Crystal & Symmetry & System & Theory & Remark & Result \\
\hline
IrPtPd$_{2}$Ge$_{4}$ & #6 & - & r2SCAN & - & DOS within ~0.4 eV of E$_{F}$ 0.276 states/eV per atom; G$_{Hill}$ 67.09 GPa; polycrystalline Young's modulus (Hill) 176.5 GPa; mixing enthalpy with respect to Pmn21 IrPdGe$_{2}$ and Pmn21 PtPdGe$_{2}$ -0.881 meV/atom; Poisson's ratio (Voigt–Reuss–Hill average) 0.316; polycrystalline longitudinal sound velocity 4.641 km s⁻¹ \\
NbSn$_{3}$S$_{8}$ & - & ultrathin sheet & HSE12 & doubtful: the k-points may have missed a band edge, or a crossing of bands & electron affinity (EA) 5.75 eV \\
Hf$_{2}$InN(11-20) surface & #160 & 4.8 Å film & PBEsol & - & DOS within ~0.2 eV of E$_{F}$ 0.705 states/eV per atom \\
TaV$_{3}$Fe$_{4}$P$_{4}$ & #6 & - & PBEsol & - & DOS within ~0.4 eV of E$_{F}$ 0.751 states/eV per atom; mixing enthalpy with respect to Pnma VFeP and Pnma TaFeP 4.613 meV/atom \\
TaVGe(010) surface & #62 & 3.4 Å film & HSE06 & - & calculated electronic band gap 0.00 eV \\
TiV(001) surface & #129 & 6.4 Å film & r2SCAN & - & work function Φ 3.34 eV \\
CaSc$_{2}$Pt$_{3}$(110) surface & #123 & 9.2 Å film & PBEsol & - & surface energy 1.15 J m⁻² \\
Ni$_{3}$AuSn$_{2}$Bi & #1 & - & HISS & - & calculated electronic band gap 0.00 eV \\
In$_{8}$N$_{3}$Sb$_{5}$ & #8 & - & SOGGA & - & DOS within ~0.4 eV of E$_{F}$ 0.236 states/eV per atom \\
Sc$_{5}$SiS$_{5}$ & #12 & - & r2SCAN & - & a-axis length 11.77 Å; length of lattice vector b 5.247 Å; c-axis length 7.424 Å \\
HfSn2PtS8 & P3m1 & Br substituting for S (site 6 of 8), 1 in 24 & r2SCAN & doubtful: it includes the strain energy of another functional's geometry & substitution energy E$_{sub}$ 0.32 eV \\
Ba$_{2}$PdPH(100) surface & #11 & 13.0 Å film & r2SCAN & - & ionisation energy 1.65 eV \\
Ti2W2C3 & C2/m & (001) surface, 5.1 Å film & MACE-MPA-0 (machine-learned potential) & - & surface energy 2.83 J m⁻² \\
Mg$_{3}$HfCo$_{8}$ & #156 & neutral $\mathrm{Mg_{Co}}$ center (site 4 of 4), 36-atom cell & r2SCAN & - & DOS within ~0.4 eV of E$_{F}$ 0.787 states/eV per atom; spin polarization near the Fermi level -52.71 %; M$_{tot}$ per cell 31.73 μ_B; highest spin magnetic moment among all atomic sites 1.725 μ_B \\
TiSi & Cmmm & (100) surface, 16.2 Å film & rVV10 & doubtful & DOS within ~0.2 eV of E$_{F}$ 0.630 states/eV per atom \\
Au$_{2}$Cu$_{3}$ & - & (001)-cut slab, about 15 Å thick, with Pd for the outermost Au & r2SCAN & - & work function Φ 4.59 eV \\